Relaxed structures from a DFT study of an N vacancy near the interface of HfO2 on GaN(0001)

They can include metastable forms and reference structures, such as a clean host or a free molecule. Learned potentials proposed many of the starting structures, and made any amorphous part.

A periodic cell (Ga75H4Hf36N74O73, charge -1), relaxed in r2SCAN:
262
Lattice="11.4785 0 0 -0.4415 11.47 0 0.3635 -0.1144 23.3649" pbc="T T T"
N 4.842 6.352 0.033
N 6.673 0.396 0.103
N 8.9 2.566 0.073
N 5.737 3.35 0.096
N 2.534 3.938 0.069
N 10.875 4.677 0.107
N 10.15 7.867 0.078
N 0.974 10.243 0.097
N 0.522 1.547 0.199
N 6.936 8.617 0.213
N 4.12 9.313 0.174
N 7.936 5.629 0.288
N 9.291 10.9 0.349
N 3.636 0.939 0.406
Ga 1.176 5.223 0.649
Ga 0.47 8.42 0.614
Ga 4.328 4.57 0.719
Ga 3.358 7.531 0.748
Ga 8.748 9.058 0.737
Ga 8.441 0.815 0.795
Ga 10.685 2.874 0.818
Ga 7.509 3.77 0.785
Ga 9.773 6.096 0.808
Ga 2.775 10.546 0.8
Ga 5.358 1.604 0.9
Ga 2.209 2.182 0.887
Ga 5.776 10.042 0.859
Ga 6.54 6.853 0.955
Ga -0.367 11.346 1.01
N 1.335 5.315 2.636
N 0.49 8.382 2.62
N 4.43 4.603 2.729
Ga 2.014 7.154 2.737
N 8.866 9.116 2.741
N 8.461 0.75 2.766
N 5.367 1.534 2.831
N 2.26 2.268 2.832
N 10.672 2.999 2.788
N 7.56 3.807 2.762
N 9.753 6.092 2.762
N 5.79 9.952 2.826
N 2.733 10.639 2.793
N 6.608 6.855 2.866
N -0.368 11.386 2.908
Ga 6.704 0.26 3.447
Ga 3.59 0.978 3.422
Ga 8.898 2.533 3.417
Ga 5.777 3.338 3.407
Ga 2.667 4.099 3.384
Ga 11.098 4.822 3.384
Ga 7.999 5.589 3.429
Ga 10.243 7.872 3.37
Ga 7.116 8.655 3.441
Ga 0.988 10.08 3.434
Ga 9.306 10.894 3.424
Ga 0.501 1.737 3.464
Ga 4.871 6.325 3.571
Ga 4.045 9.432 3.562
N 3.448 7.602 3.863
N 10.265 7.871 5.348
N 6.754 0.265 5.39
N 3.596 1.035 5.377
N 0.522 1.742 5.408
N 8.933 2.54 5.382
N 5.818 3.299 5.365
N 2.692 4.169 5.36
N 11.139 4.827 5.356
N 8.057 5.585 5.383
N 7.174 8.65 5.402
N 1.002 10.062 5.397
N 9.358 10.922 5.38
N 5.052 6.289 5.516
N 4.139 9.556 5.513
Ga 3.681 7.666 5.86
Ga 8.511 0.754 6.025
Ga 5.39 1.506 5.98
Ga 2.277 2.338 5.98
Ga 10.702 3.055 6.026
Ga 7.592 3.806 6.001
Ga 4.493 4.557 6.035
Ga 1.385 5.535 6.008
Ga 9.818 6.094 6.001
Ga 0.608 8.208 6.027
Ga 8.951 9.14 6.031
Ga 2.731 10.715 6.046
Ga -0.337 11.392 5.998
Ga 6.766 6.868 6.072
Ga 5.897 9.963 6.07
N 5.409 1.494 7.926
N 2.299 2.288 7.932
N 3.597 7.634 7.912
N 11.565 -0.017 7.956
N 8.5 0.73 7.984
N 10.698 3.055 8.009
N 7.608 3.802 7.959
N 4.506 4.559 7.975
N 1.403 5.346 8.004
N 9.803 6.101 7.979
N 6.726 6.885 8.026
N 0.512 8.379 8.008
N 8.932 9.156 7.996
N 5.859 9.922 8.011
N 2.727 10.7 7.988
Ga 6.723 0.231 8.614
Ga 3.637 1.021 8.553
Ga 0.556 1.754 8.595
Ga 8.922 2.513 8.59
Ga 5.832 3.274 8.552
Ga 2.739 4.061 8.561
Ga 11.124 4.853 8.647
Ga 8.039 5.591 8.609
Ga 4.925 6.368 8.571
Ga 1.859 7.13 8.617
Ga 4.069 9.412 8.573
Ga 0.958 10.177 8.578
Ga 10.228 7.877 8.661
Ga 7.174 8.67 8.675
Ga 9.384 10.93 8.65
N 3.666 1.021 10.479
N 5.841 3.26 10.478
N 2.782 4.041 10.502
N 4.054 9.421 10.547
N 0.953 10.2 10.517
N 6.725 0.215 10.558
N 0.586 1.766 10.579
N 8.918 2.487 10.566
N 8.007 5.585 10.56
N 4.901 6.366 10.559
N 1.826 7.124 10.612
N 10.206 7.878 10.628
N 7.15 8.686 10.627
N 9.402 10.936 10.621
N 11.124 4.861 10.669
Ga 2.388 2.274 11.142
Ga 10.697 3.032 11.085
Ga 7.574 3.783 11.073
Ga 4.548 4.539 11.121
Ga 1.489 5.286 11.145
Ga 6.69 6.896 11.148
Ga 0.49 8.45 11.132
Ga 2.73 10.722 11.081
Ga 8.47 0.674 11.185
Ga 5.418 1.503 11.178
Ga 3.592 7.665 11.198
Ga 11.602 -0.018 11.27
Ga 9.724 6.121 11.325
Ga 5.791 9.947 11.275
Ga 8.909 9.163 11.378
O 10.611 2.801 12.939
O 7.534 3.674 12.943
O 4.824 4.227 12.95
H 8.903 9.261 12.928
O 2.512 11.037 12.865
O 5.393 1.289 12.98
O 2.521 2.392 13.036
O 2.081 5.265 12.96
O 6.434 6.902 12.993
O 0.639 8.632 13.011
O 0.343 0.083 13.144
O 8.332 0.61 13.11
O 9.265 6.234 13.1
O 3.408 7.879 13.086
O 5.652 9.934 13.138
Hf 8.834 2.47 13.928
Hf 1.551 7.047 13.892
Hf 0.707 1.938 13.999
Hf 6.461 5.106 14.096
Hf 3.932 0.836 14.165
Hf 5.166 8.049 14.177
Hf 3.367 4.348 14.344
Hf 1.247 10.201 14.347
O 4.719 6.041 14.613
Hf 6.898 11.093 14.639
O 11.457 5.995 14.698
Hf 9.448 6.188 15.038
O 6.843 9.013 14.982
O 8.992 4.099 15.084
O 1.892 0.814 15.168
O 1.486 3.425 15.202
O 3.103 10.455 15.159
O 10.48 1.836 15.382
O 3.988 2.546 15.445
O 2.434 5.914 15.441
O 5.58 0.403 15.544
O 7.768 1.7 15.527
O 1.49 8.278 15.478
O 7.451 6.313 15.579
O 6.057 4.093 15.778
O -0.127 10.158 15.821
O 8.567 10.734 15.872
O 4.339 8.401 16.102
O 9.707 7.953 16.235
Hf 0.713 4.962 16.348
Hf 10.727 0.176 16.687
Hf 6.02 2.228 16.708
Hf 7.849 8.866 16.672
Hf 4.215 10.41 16.848
Hf 9.391 3.143 16.938
O 10.011 5.264 16.886
Hf 2.527 2.206 17.031
Hf 3.007 7.178 16.972
O 6.257 10.193 17.137
Hf -0.001 8.596 17.207
O 4.676 5.863 17.282
O 2.427 4.327 17.376
Hf 6.705 5.458 17.434
O 0.729 6.618 17.532
O 0.853 1.188 17.554
O 7.553 3.446 17.598
O 11.417 3.593 17.622
O 3.573 0.529 17.674
O 2.086 8.959 17.815
O 6.919 7.508 17.901
O 9.819 1.426 18.059
O 4.455 2.857 18.074
O 10.644 10.204 18.224
O 6.111 0.94 18.362
O 8.196 9.609 18.676
Hf 3.84 4.755 18.765
O 8.43 5.783 18.834
O 4.433 9.872 18.836
Hf 10.428 5.615 18.898
O 3.109 6.772 19.005
O 10.345 7.649 19.119
Hf 11.554 2.254 19.198
Hf 6.375 10.59 19.185
O 2.233 2.566 19.299
O 5.87 4.869 19.256
Hf 4.289 1.196 19.61
O 10.056 3.683 19.628
Hf 7.919 7.588 19.712
Hf 2.835 9.023 19.688
Hf 9.621 10.501 19.974
O 11.362 0.593 20.349
O 2.3 10.797 20.325
O 1.371 5.035 20.387
O 6.416 8.916 20.429
O 8.33 0.189 20.463
O 1.25 7.935 20.586
O 5.498 2.541 20.7
O 5.675 0.086 20.75
O 3.87 4.737 20.927
O 9.018 8.762 21.012
O 10.103 5.876 21.078
O 3.919 7.962 21.101
Hf 6.125 4.455 21.183
Hf 2.506 6.46 21.184
O 6.897 6.469 21.162
O 0.243 2.885 21.286
O 7.893 3.442 21.285
Hf 10.813 7.853 21.3
O 11.141 9.89 21.277
O 2.943 1.496 21.406
Hf 2.198 3.355 21.376
Hf 7.038 1.359 21.527
Hf 1.41 -0.014 21.654
Hf 9.972 3.896 21.667
Hf 5.709 8.019 22.051
H 8.2 5.748 22.66
H 9.771 10.782 22.704
H 3.971 0.916 22.752
N 1.904 6.835 23.15

A periodic cell (Ga75H4Hf36N74O73, charge +3), relaxed in HSE06:
262
Lattice="11.4785 0 0 -0.4415 11.47 0 0.3635 -0.1144 23.3649" pbc="T T T"
N 6.727 0.437 0.084
N 8.938 2.617 0.103
N 5.769 3.414 0.101
N 4.902 6.407 0.137
N 10.248 7.884 0.073
N 1.002 10.301 0.104
N 0.579 1.635 0.199
N 2.584 3.99 0.153
N 10.943 4.729 0.193
N 7.005 8.651 0.209
N 4.181 9.392 0.22
N 3.666 1.011 0.344
N 8.007 5.654 0.272
N 1.856 7.062 0.286
N 9.34 10.949 0.318
Ga 0.526 8.5 0.59
Ga 4.374 4.597 0.722
Ga 1.231 5.226 0.726
Ga 8.825 9.098 0.681
Ga 2.807 10.631 0.734
Ga 8.487 0.862 0.777
Ga 5.395 1.654 0.843
Ga 10.713 2.919 0.819
Ga 7.54 3.806 0.775
Ga 9.823 6.134 0.811
Ga 3.636 7.67 0.848
Ga 5.856 10.104 0.823
Ga 2.255 2.221 0.906
Ga 6.642 6.877 0.938
Ga -0.334 11.427 0.966
N 8.472 0.773 2.749
N 4.443 4.595 2.739
N 0.478 8.442 2.681
N 8.882 9.153 2.712
N 5.381 1.557 2.79
N 2.275 2.269 2.849
N 10.673 3.014 2.803
N 7.574 3.832 2.759
N 1.342 5.298 2.763
N 9.775 6.123 2.784
Ga 1.785 7.112 2.779
N 3.59 7.643 2.837
N 5.829 9.991 2.794
N 2.733 10.685 2.752
N 6.665 6.871 2.853
N -0.372 11.433 2.878
Ga 10.209 7.912 3.346
Ga 6.715 0.293 3.403
Ga 3.623 0.994 3.39
Ga 0.505 1.764 3.444
Ga 8.894 2.546 3.391
Ga 5.799 3.346 3.381
Ga 2.706 4.067 3.377
Ga 11.062 4.811 3.377
Ga 8.018 5.598 3.415
Ga 4.896 6.342 3.408
Ga 7.132 8.683 3.382
Ga 4.064 9.45 3.37
Ga 0.988 10.168 3.385
Ga 9.31 10.927 3.388
N 5.803 3.323 5.346
N 10.211 7.885 5.341
N 4.056 9.431 5.348
N 6.712 0.263 5.354
N 3.62 0.981 5.35
N 0.506 1.788 5.397
N 8.889 2.533 5.363
N 2.724 4.072 5.356
N 11.083 4.83 5.364
N 8.035 5.592 5.375
N 4.929 6.349 5.37
N 7.121 8.653 5.357
N 0.97 10.174 5.362
N 9.332 10.932 5.358
Ga 11.516 0.025 5.995
Ga 8.465 0.75 6.012
Ga 5.385 1.526 5.971
Ga 2.3 2.221 5.982
Ga 10.616 3.013 6.035
Ga 7.571 3.806 5.998
Ga 4.494 4.569 6.014
Ga 9.778 6.108 6.035
Ga 6.745 6.864 6.013
Ga 8.843 9.182 6.025
Ga 5.853 9.977 5.999
Ga 2.735 10.69 6.015
Ga 1.287 4.953 6.145
Ga 3.977 7.749 6.136
Ga 0.219 8.66 6.144
N 11.543 -0.016 7.938
N 5.392 1.496 7.904
N 2.285 2.275 7.918
N 7.59 3.801 7.942
N 4.496 4.574 7.94
N 5.806 9.911 7.94
N 2.724 10.679 7.944
N 8.475 0.724 7.957
N 10.675 3.055 7.996
N 1.384 5.327 7.981
N 9.78 6.106 7.98
N 6.678 6.877 7.963
N 3.592 7.631 7.965
N 0.489 8.39 7.975
N 8.897 9.156 7.973
Ga 3.634 1.009 8.548
Ga 5.82 3.268 8.547
Ga 6.701 0.222 8.595
Ga 0.535 1.756 8.605
Ga 8.89 2.502 8.593
Ga 2.765 4.027 8.589
Ga 7.999 5.588 8.599
Ga 4.933 6.329 8.642
Ga 1.826 7.122 8.61
Ga 4.057 9.446 8.638
Ga 0.958 10.22 8.6
Ga 11.066 4.842 8.686
Ga 10.167 7.873 8.684
Ga 7.126 8.664 8.654
Ga 9.355 10.934 8.651
N 6.704 0.193 10.525
N 3.646 1.003 10.455
N 8.894 2.478 10.547
N 5.814 3.253 10.46
N 2.768 4.03 10.494
N 7.981 5.583 10.531
N 0.94 10.194 10.502
N 0.566 1.759 10.559
N 4.883 6.349 10.573
N 1.805 7.112 10.556
N 10.193 7.877 10.61
N 7.119 8.67 10.593
N 4.034 9.411 10.559
N 9.381 10.931 10.6
N 11.109 4.852 10.657
Ga 2.37 2.253 11.139
Ga 10.672 3.017 11.083
Ga 7.549 3.777 11.061
Ga 0.476 8.444 11.129
Ga 2.713 10.717 11.097
Ga 8.442 0.663 11.18
Ga 5.402 1.487 11.162
Ga 4.531 4.519 11.154
Ga 1.477 5.275 11.155
Ga 6.678 6.887 11.174
Ga 3.569 7.649 11.21
Ga 11.578 -0.024 11.265
Ga 9.699 6.115 11.311
Ga 5.779 9.938 11.29
Ga 8.881 9.16 11.355
O 10.592 2.78 12.918
O 7.506 3.657 12.912
O 2.076 5.279 12.941
H 8.866 9.246 12.905
O 2.494 11.02 12.862
O 5.378 1.255 12.951
O 2.494 2.364 13.007
O 4.802 4.21 12.961
O 6.399 6.86 12.997
O 0.643 8.617 12.981
O 0.333 0.071 13.121
O 8.305 0.598 13.089
O 9.242 6.243 13.063
O 3.394 7.849 13.074
O 5.64 9.908 13.133
Hf 8.81 2.454 13.903
Hf 1.53 7.039 13.909
Hf 0.694 1.922 13.979
Hf 6.455 5.069 14.114
Hf 3.936 0.8 14.155
Hf 5.134 8.008 14.203
Hf 1.225 10.191 14.338
Hf 3.359 4.345 14.369
O 4.713 6.013 14.634
Hf 6.883 11.062 14.631
O 11.431 5.975 14.667
O 8.913 4.102 15.032
Hf 9.42 6.194 15.003
O 6.811 8.989 14.973
O 1.473 3.419 15.146
O 1.894 0.817 15.162
O 3.083 10.434 15.154
O 10.454 1.841 15.356
O 3.991 2.504 15.422
O 2.413 5.926 15.425
O 5.572 0.36 15.548
O 7.743 1.7 15.514
O 1.417 8.296 15.473
O 7.422 6.3 15.579
O 5.989 4.08 15.802
O 11.328 10.185 15.794
O 8.542 10.718 15.877
O 4.266 8.339 16.121
O 9.698 7.938 16.218
Hf 0.69 4.93 16.302
Hf 10.704 0.183 16.683
Hf 6.023 2.198 16.709
Hf 7.834 8.825 16.653
O 9.963 5.268 16.813
Hf 4.189 10.342 16.846
Hf 9.345 3.134 16.881
Hf 2.547 2.149 16.96
Hf 2.974 7.073 17.049
Hf 0.011 8.583 17.146
O 6.235 10.136 17.129
O 2.456 4.27 17.262
Hf 6.637 5.449 17.428
O 4.605 5.84 17.367
O 0.75 6.571 17.482
O 0.853 1.257 17.568
O 7.523 3.434 17.577
O 11.327 3.651 17.626
O 3.537 0.454 17.704
O 6.895 7.488 17.907
O 2.085 8.853 17.885
O 9.799 1.453 18.024
O 4.361 2.728 18.129
O 10.661 10.198 18.175
O 6.14 0.9 18.357
O 8.233 9.543 18.647
Hf 3.763 4.618 18.816
Hf 10.347 5.592 18.808
O 8.388 5.771 18.786
O 4.432 9.864 18.863
O 10.474 7.616 19.102
Hf 6.421 10.542 19.136
Hf 11.517 2.305 19.198
O 5.819 4.761 19.238
O 3.003 6.623 19.168
O 2.005 3.06 19.416
Hf 4.369 1.012 19.62
O 10.048 3.734 19.649
Hf 7.936 7.562 19.702
Hf 2.871 8.915 19.735
Hf 9.679 10.462 19.93
O 11.442 0.56 20.271
O 8.398 0.144 20.405
O 6.481 8.9 20.408
O 2.397 10.717 20.36
O 5.77 -0.006 20.747
O 5.549 2.433 20.724
O 1.405 7.931 20.924
O 3.856 4.673 20.971
O 9.989 5.913 21.048
O 9.07 8.726 20.976
Hf 6.139 4.341 21.13
O 1.244 5.207 21.131
O 4.038 7.959 21.149
O 2.911 1.5 21.24
O 6.871 6.436 21.163
Hf 10.868 7.794 21.239
O 11.188 9.852 21.224
O 11.599 2.825 21.319
O 7.925 3.381 21.277
Hf 2.694 6.429 21.439
Hf 7.13 1.298 21.469
Hf 2.063 3.353 21.468
Hf 1.451 -0.051 21.563
Hf 9.962 3.944 21.666
Hf 5.833 8.021 22.018
H 8.26 5.772 22.646
H 3.968 1.013 22.693
H 9.807 10.843 22.673

A periodic cell (Ga75H4Hf36N74O73, charge +2, net moment 1 μB), relaxed in HSE06:
262
Lattice="11.4785 0 0 -0.4415 11.47 0 0.3635 -0.1144 23.3649" pbc="T T T"
N 6.722 0.421 0.088
N 8.949 2.602 0.098
N 5.776 3.384 0.094
N 2.574 3.972 0.119
N 4.899 6.387 0.132
N 10.246 7.872 0.089
N 0.998 10.267 0.116
N 0.567 1.593 0.206
N 10.965 4.719 0.169
N 1.843 7.03 0.181
N 6.998 8.637 0.212
N 4.17 9.359 0.228
N 8.007 5.639 0.276
N 9.333 10.927 0.331
N 3.668 0.985 0.367
Ga 0.542 8.454 0.622
Ga 4.374 4.572 0.71
Ga 1.25 5.235 0.741
Ga 8.817 9.08 0.703
Ga 8.485 0.846 0.782
Ga 10.727 2.905 0.82
Ga 7.546 3.789 0.775
Ga 9.828 6.112 0.813
Ga 3.589 7.627 0.846
Ga 5.846 10.083 0.834
Ga 2.801 10.606 0.752
Ga 5.394 1.631 0.862
Ga 2.246 2.201 0.892
Ga 6.634 6.863 0.94
Ga -0.339 11.392 0.985
N 4.442 4.577 2.725
N 0.492 8.412 2.696
N 8.881 9.137 2.722
N 8.47 0.761 2.754
N 5.381 1.542 2.802
N 2.27 2.26 2.838
N 10.676 3.003 2.799
N 7.575 3.817 2.757
N 1.349 5.296 2.76
N 9.775 6.105 2.78
N 3.581 7.625 2.828
N 5.826 9.976 2.8
N 2.73 10.67 2.761
N 6.662 6.858 2.852
N -0.373 11.413 2.89
Ga 1.786 7.099 3.027
Ga 6.714 0.277 3.418
Ga 3.616 0.984 3.397
Ga 8.898 2.534 3.401
Ga 5.8 3.334 3.386
Ga 2.707 4.051 3.387
Ga 11.065 4.798 3.392
Ga 8.016 5.586 3.419
Ga 4.894 6.325 3.413
Ga 10.208 7.894 3.363
Ga 7.13 8.668 3.398
Ga 4.061 9.435 3.384
Ga 0.988 10.152 3.407
Ga 9.307 10.913 3.403
Ga 0.505 1.748 3.453
N 5.803 3.315 5.347
N 10.224 7.876 5.346
N 6.706 0.245 5.365
N 3.608 0.987 5.354
N 0.504 1.765 5.399
N 8.898 2.529 5.369
N 2.712 4.078 5.357
N 11.092 4.827 5.367
N 8.02 5.591 5.377
N 4.909 6.35 5.369
N 7.131 8.646 5.364
N 4.046 9.41 5.354
N 0.968 10.149 5.372
N 9.329 10.924 5.365
Ga 11.525 -0.015 5.999
Ga 8.464 0.741 6.014
Ga 5.379 1.516 5.971
Ga 2.283 2.246 5.986
Ga 10.644 3.022 6.036
Ga 7.574 3.802 5.997
Ga 4.487 4.565 6.005
Ga 9.774 6.101 6.024
Ga 6.71 6.868 6.012
Ga 8.874 9.163 6.027
Ga 5.835 9.942 6.003
Ga 2.731 10.685 6.008
Ga 1.336 5.163 6.079
Ga 3.772 7.685 6.077
Ga 0.374 8.498 6.085
N 11.541 -0.018 7.944
N 5.387 1.495 7.906
N 2.283 2.274 7.922
N 7.587 3.799 7.944
N 4.492 4.572 7.936
N 5.804 9.911 7.945
N 2.721 10.679 7.943
N 8.471 0.723 7.962
N 10.674 3.05 7.999
N 1.382 5.334 7.979
N 9.778 6.103 7.975
N 6.675 6.875 7.964
N 3.583 7.628 7.968
N 0.49 8.384 7.98
N 8.896 9.154 7.976
Ga 3.627 1.008 8.546
Ga 5.814 3.269 8.543
Ga 6.696 0.22 8.591
Ga 0.534 1.753 8.601
Ga 8.891 2.503 8.588
Ga 2.747 4.036 8.57
Ga 7.999 5.59 8.592
Ga 4.922 6.339 8.622
Ga 1.822 7.121 8.619
Ga 7.126 8.662 8.645
Ga 4.052 9.433 8.62
Ga 0.95 10.205 8.585
Ga 9.355 10.931 8.646
Ga 11.076 4.842 8.663
Ga 10.178 7.876 8.667
N 6.7 0.2 10.527
N 3.643 1.01 10.46
N 8.893 2.483 10.548
N 5.814 3.255 10.46
N 2.763 4.037 10.487
N 7.979 5.587 10.531
N 0.938 10.198 10.5
N 0.566 1.764 10.561
N 11.106 4.855 10.649
N 4.879 6.354 10.566
N 1.8 7.117 10.575
N 10.191 7.88 10.604
N 7.117 8.675 10.587
N 4.03 9.415 10.553
N 9.38 10.935 10.599
Ga 2.367 2.264 11.137
Ga 10.672 3.023 11.078
Ga 7.549 3.783 11.057
Ga 4.527 4.524 11.135
Ga 1.469 5.279 11.148
Ga 0.471 8.45 11.128
Ga 2.71 10.722 11.093
Ga 8.441 0.668 11.171
Ga 5.398 1.49 11.167
Ga 6.672 6.893 11.159
Ga 3.566 7.655 11.203
Ga 11.578 -0.018 11.261
Ga 9.701 6.119 11.303
Ga 8.879 9.162 11.346
Ga 5.775 9.941 11.277
O 10.594 2.789 12.918
O 7.51 3.676 12.916
O 4.794 4.218 12.95
O 2.058 5.28 12.946
H 8.861 9.248 12.898
O 2.497 11.036 12.864
O 5.367 1.268 12.962
O 2.491 2.397 13.018
O 6.402 6.882 12.989
O 0.638 8.628 12.987
O 0.332 0.089 13.121
O 8.305 0.608 13.082
O 9.262 6.245 13.066
O 3.391 7.862 13.074
O 5.64 9.917 13.126
Hf 8.81 2.466 13.9
Hf 1.533 7.052 13.905
Hf 0.692 1.938 13.992
Hf 6.437 5.088 14.096
Hf 3.92 0.825 14.172
Hf 5.138 8.03 14.191
Hf 3.343 4.348 14.348
Hf 1.225 10.209 14.335
O 4.703 6.027 14.618
Hf 6.873 11.085 14.616
O 11.44 5.991 14.687
O 8.962 4.101 15.042
Hf 9.428 6.193 15.005
O 6.808 9.009 14.976
O 1.881 0.815 15.151
O 1.477 3.422 15.196
O 3.079 10.455 15.163
O 10.454 1.845 15.361
O 3.973 2.532 15.447
O 2.416 5.926 15.43
O 5.564 0.381 15.55
O 7.737 1.704 15.495
O 1.434 8.299 15.478
O 7.431 6.297 15.557
O 6.014 4.09 15.787
O 11.32 10.178 15.791
O 8.535 10.738 15.867
O 4.277 8.371 16.111
O 9.692 7.947 16.218
Hf 0.697 4.958 16.328
Hf 10.707 0.185 16.677
Hf 6.019 2.218 16.7
Hf 7.84 8.865 16.651
O 9.973 5.272 16.843
Hf 9.37 3.146 16.888
Hf 4.185 10.377 16.854
Hf 2.533 2.207 17.03
Hf 2.982 7.115 17.025
O 6.227 10.155 17.139
Hf 0.002 8.594 17.15
O 2.44 4.342 17.343
O 4.651 5.871 17.334
Hf 6.682 5.459 17.41
O 0.839 1.236 17.544
O 0.734 6.603 17.506
O 7.543 3.443 17.569
O 11.362 3.648 17.642
O 3.543 0.507 17.709
O 6.927 7.495 17.887
O 2.075 8.889 17.869
O 9.804 1.451 18.031
O 4.416 2.804 18.105
O 10.643 10.199 18.182
O 6.121 0.916 18.354
O 8.211 9.572 18.659
Hf 3.833 4.704 18.793
O 8.405 5.773 18.818
Hf 10.37 5.596 18.851
O 4.42 9.861 18.857
O 3.057 6.696 19.113
O 10.411 7.626 19.126
Hf 11.519 2.267 19.191
O 5.869 4.818 19.236
Hf 6.392 10.562 19.153
O 2.11 2.786 19.342
Hf 4.347 1.107 19.614
O 10.06 3.712 19.657
Hf 7.933 7.581 19.692
Hf 2.859 8.932 19.723
Hf 9.654 10.473 19.944
O 11.411 0.56 20.299
O 8.371 0.159 20.423
O 6.453 8.904 20.411
O 2.343 10.717 20.355
O 5.731 0.039 20.742
O 5.551 2.483 20.703
O 1.323 5.137 20.841
O 3.894 4.695 20.947
O 1.36 7.907 20.87
O 9.04 8.742 20.995
Hf 6.166 4.383 21.133
O 10.047 5.89 21.077
O 4.009 7.945 21.149
O 6.888 6.453 21.173
O 11.162 9.861 21.248
O 2.95 1.474 21.327
O 11.669 2.836 21.302
O 7.934 3.394 21.284
Hf 10.836 7.819 21.265
Hf 2.135 3.338 21.41
Hf 2.651 6.436 21.404
Hf 7.104 1.319 21.486
Hf 1.436 -0.049 21.596
Hf 9.991 3.92 21.672
Hf 5.811 8.019 22.028
H 8.267 5.757 22.65
H 3.971 0.98 22.715
H 9.807 10.814 22.687
